Simulation summary

| Compound | Space group | Method | Total magnetic moment per atom [μB per atom] |
|---|---|---|---|
| ScGa2O2 | P21/c | DFT-r2SCAN | 0.00 |